Simulation summary

Formula & System & Theory & Remark & Result \\
\hline
polar orthorhombic HfO$_{2}$(111) thin film (space group Pca2_1) with copper (111) top and bottom electrodes shorted together & 6-cation-layer monodomain film, abrupt interfaces, face-centered cubic copper strained to match, cubic fluorite as the polarization reference & PBEsol on r²SCAN+rVV10 geometries & not checked against measurements; the electrode is strained by up to 6.2%; an electrode reconstructed & out-of-plane electric field in the film (negative if it opposes the polarization) -1.1 MV/cm \\
short-circuited Ru(0001)/Hf$_{0.5}$Zr$_{0.5}$O$_{2}$(111)/Ru(0001) capacitor with a polar Pca2_1 film & 6 cation planes thick, ordered alloy, hcp Ru strained to fit the film, abrupt single-domain model, polarization counted from cubic fluorite, with 1/2 O removed and 1/2 N added for each outermost cation at its top interface, polarized away from the top interface & r²SCAN+rVV10 & not checked against measurements & out-of-plane electric field in the film (negative if it opposes the polarization) 2.6 MV/cm \\
short-circuited TiN(111)/Al$_{0.67}$Sc$_{0.33}$N(0001)/TiN(111) capacitor with a wurtzite film and Ti-terminated electrodes & monodomain ordered-alloy ferroelectric (zigzag minority-cation chains) 8 cation layers thick, B1 TiN constrained to its in-plane lattice, abrupt interfaces & LDA on r²SCAN+rVV10 geometries & not checked against measurements; the electrode is strained by up to 5.6% & out-of-plane electric field in the film (negative if it opposes the polarization) 5.2 MV/cm \\
a shorted capacitor of tetragonal (P4mm) PbTiO3 (001) between Pd(001) electrodes & 16 cation planes thick, ending in TiO2 below and PbO above, fcc Pd strained to fit the film, abrupt single-domain model, polarized toward the top interface & RPBE on r²SCAN+rVV10 geometries & not checked against measurements & out-of-plane electric field in the film (negative if it opposes the polarization) -1.5 MV/cm \\
short-circuited metal-ferroelectric-metal capacitor of P4mm BaTiO$_{3}$(001) with SrO-terminated SrRuO$_{3}$(001) as the metal & 17 cation layers, TiO$_{2}$-terminated, -2.2% biaxial strain, cubic perovskite SrRuO$_{3}$ strained to match the film, abrupt interfaces, single domain & r²SCAN+rVV10 & not checked against measurements; sensitive to spin; a band edge is near the Fermi level in r2SCAN+rVV10, so carriers may spill into the film & out-of-plane electric field in the film (negative if it opposes the polarization) -3.9 MV/cm \\
short-circuited Mo(110)/Hf$_{0.5}$Zr$_{0.5}$O$_{2}$(001)/Mo(110) capacitor with a polar Pca2_1 film & 8 cation planes thick, ordered alloy, bcc Mo strained to fit the film, abrupt single-domain model, polarization counted from cubic fluorite, with 1/2 O added and 1/2 H added for each outermost cation at its top interface, polarized toward the top interface & r²SCAN+rVV10 & not checked against measurements & out-of-plane electric field in the film (negative if it opposes the polarization) -0.7 MV/cm \\
FE ZrO$_{2}$(111) (Pca2_1) between Si-terminated NiSi$_{2}$(111) plates with no voltage across them & t$_{FE}$ = 6 cation layers, NiSi$_{2}$ (fluorite type) strained to match the FE, single domain, abrupt electrode/FE interfaces, P = 0 for cubic fluorite & PBEsol on r²SCAN+rVV10 geometries & not checked against measurements; the electrode is strained by up to 5.6% & out-of-plane electric field in the film (negative if it opposes the polarization) 2.4 MV/cm \\
ferroelectric o-phase (Pca21) HfO$_{2}$ (001) layer between two grounded N-terminated VN (111) contacts & single-domain slab with 8 cation planes, rock-salt-structured VN strained to match it, abrupt contacts, P = 0 for cubic fluorite & PBEsol on r²SCAN+rVV10 geometries & not checked against measurements; an electrode reconstructed & out-of-plane electric field in the film (negative if it opposes the polarization) 8.5 MV/cm \\
a shorted capacitor of wurtzite Al0.75Sc0.25N (0001) between Mo(110) electrodes & 8 cation planes thick, ordered alloy with zigzag chains of the rarer cation, bcc Mo strained to fit the film, abrupt single-domain model & RPBE on r²SCAN+rVV10 geometries & not checked against measurements; the electrode is strained by up to 6.3% & out-of-plane electric field in the film (negative if it opposes the polarization) 4.3 MV/cm \\
FE KNbO$_{3}$ (tetragonal, P4mm, (001) orientation) between the Rh-terminated faces of two RhAl(001) electrodes shorted together & 17-cation-layer film, NbO$_{2}$ termination, CsCl-structured RhAl strained to the film lattice, abrupt monodomain model & PBEsol on r²SCAN+rVV10 geometries & not checked against measurements; the electrode is strained by up to 5.6%; sensitive to the k-mesh; carriers spilled into the film in r2SCAN+rVV10, so barriers and fields reflect a pinned band edge, not the interface & out-of-plane electric field in the film (negative if it opposes the polarization) -1.1 MV/cm \\
short-circuited TiC(111)/Al$_{0.67}$Sc$_{0.33}$N(0001)/TiC(111) capacitor with a wurtzite film and Ti-terminated electrodes & monodomain ordered-alloy ferroelectric (zigzag minority-cation chains) 8 cation layers thick, B1 TiC constrained to its in-plane lattice, abrupt interfaces & self-consistent HSE06 on r²SCAN+rVV10 geometries & not checked against measurements; the electrode is strained by up to 7.1%; a band edge is near the Fermi level in r2SCAN+rVV10, so carriers may spill into the film; a hybrid is unreliable in the metal & out-of-plane electric field in the film (negative if it opposes the polarization) -3.4 MV/cm \\
polar orthorhombic HfO$_{2}$(111) thin film (space group Pca2_1) with iridium (111) top and bottom electrodes shorted together & 6-cation-layer monodomain film, abrupt interfaces, face-centered cubic iridium strained to match, cubic fluorite as the polarization reference & r²SCAN+rVV10 & not checked against measurements & out-of-plane electric field in the film (negative if it opposes the polarization) 0.9 MV/cm \\
slab of hexagonal wurtzite Al$_{0.67}$Sc$_{0.33}$N(0001) in contact on both sides with the (0001) surface of short-circuited ruthenium electrodes & 6 cation layers thick, ordered alloy with zigzag minority-cation chains, hcp Ru strained to match the film, single domain, abrupt interfaces & r²SCAN+rVV10 & not checked against measurements; the film is so thin that its interfaces distort its middle & out-of-plane electric field in the film (negative if it opposes the polarization) 4.0 MV/cm \\
short-circuited W(110)/Hf$_{0.5}$Zr$_{0.5}$O$_{2}$(001)/W(110) capacitor with a polar Pca2_1 film & 8 cation planes thick, ordered alloy, bcc W strained to fit the film, abrupt single-domain model, polarization counted from cubic fluorite, with 1/2 O removed for each outermost cation at its top interface, polarized away from the top interface & TASK on r²SCAN+rVV10 geometries & not checked against measurements & out-of-plane electric field in the film (negative if it opposes the polarization) 2.0 MV/cm \\
a shorted capacitor of wurtzite GaN (0001) between Cr(110) electrodes & 8 cation planes thick, bcc Cr strained to fit the film, single domain & PBEsol on r²SCAN+rVV10 geometries & not checked against measurements; an interface reacted; sensitive to spin; carriers spilled into the film in r2SCAN+rVV10, so barriers and fields reflect a pinned band edge, not the interface & out-of-plane electric field in the film (negative if it opposes the polarization) 7.8 MV/cm \\
short-circuited Pd(001)/BaTiO$_{3}$(001)/Pd(001) capacitor with a tetragonal P4mm film & 16 cation planes thick, ending in TiO2 below and BaO above, fcc Pd strained to fit the film, abrupt single-domain model, polarized toward the top interface & PBEsol on r²SCAN+rVV10 geometries & not checked against measurements & out-of-plane electric field in the film (negative if it opposes the polarization) 0.6 MV/cm \\
short-circuited metal-ferroelectric-metal capacitor of P4mm KNbO$_{3}$(001) with SrO-terminated SrMoO$_{3}$(001) as the metal & film: 17 cation layers, termination: NbO$_{2}$, electrodes: SrMoO$_{3}$ (cubic perovskite) strained to the film, model: abrupt single-domain & LDA on r²SCAN+rVV10 geometries & not checked against measurements; sensitive to the k-mesh; carriers spilled into the film in r2SCAN+rVV10, so barriers and fields reflect a pinned band edge, not the interface; rough, as the potential in the film isn't linear & out-of-plane electric field in the film (negative if it opposes the polarization) 0.0 MV/cm \\
shorted capacitor of wurtzite Al0.67Sc0.33N (0001) on Ti-ended TiN(111) and under Ru(0001) & 8 cation planes thick, ordered alloy with zigzag chains of the rarer cation, rock-salt TiN and hcp Ru strained to fit the film, abrupt single-domain model, polarized away from the top interface & LDA on r²SCAN+rVV10 geometries & not checked against measurements; the bottom electrode is strained by up to 5.6% & out-of-plane electric field in the film (negative if it opposes the polarization) 0.5 MV/cm \\
a shorted capacitor of tetragonal (P42/nmc) HfO2 (100) between W(110) electrodes & 8 cation planes thick, clamped to the polar phase's lattice, pseudocubic indices, fourfold axis in the plane along the polar phase's long axis, bcc W strained to fit the film, abrupt single-domain model & TASK on r²SCAN+rVV10 geometries & not checked against measurements & out-of-plane electric field in the film (magnitude) 0.0 MV/cm \\
wurtzite-phase Al$_{0.67}$Sc$_{0.33}$N(0001) layer between two aluminum (111) contacts held at the same potential & 8 cation planes thick, ordered alloy with zigzag chains of the rarer cation, fcc Al strained to fit the film, abrupt single-domain model, with 1/3 N removed and 1/3 O added for each outermost cation at its top interface, polarized away from the top interface & LDA on r²SCAN+rVV10 geometries & not checked against measurements & out-of-plane electric field in the film (negative if it opposes the polarization) 1.3 MV/cm \\
a shorted capacitor of polar (Pca21) Hf0.5Zr0.5O2 (001) between Ni(110) electrodes & 8 cation planes thick, ordered alloy, fcc Ni strained to fit the film, abrupt single-domain model, polarization counted from cubic fluorite & LDA on r²SCAN+rVV10 geometries & not checked against measurements & out-of-plane electric field in the film (negative if it opposes the polarization) 2.9 MV/cm \\
a shorted capacitor of polar (Pca21) ZrO2 (001) between IrAl(110) electrodes & 8 cation planes thick, CsCl-type IrAl strained to fit the film, abrupt single-domain model, polarization counted from cubic fluorite & RPBE on r²SCAN+rVV10 geometries & not checked against measurements; sensitive to the k-mesh & out-of-plane electric field in the film (negative if it opposes the polarization) 0.7 MV/cm \\
a shorted capacitor of polar (Pca21) ZrO2 (111) between N-ended VN(111) electrodes & 6 cation planes thick, rock-salt VN strained to fit the film, abrupt single-domain model, polarization counted from cubic fluorite & r²SCAN+rVV10 & not checked against measurements; the electrode is strained by up to 6.5%; an electrode reconstructed & out-of-plane electric field in the film (negative if it opposes the polarization) 2.4 MV/cm \\
wurtzite-phase Al$_{0.67}$Sc$_{0.33}$N(0001) layer between two platinum (111) contacts held at the same potential & 8 cation planes thick, ordered alloy with zigzag chains of the rarer cation, fcc Pt strained to fit the film, abrupt single-domain model, with 1/3 N added for each outermost cation at its top interface, polarized away from the top interface & PBEsol on r²SCAN+rVV10 geometries & not checked against measurements & out-of-plane electric field in the film (negative if it opposes the polarization) -0.6 MV/cm \\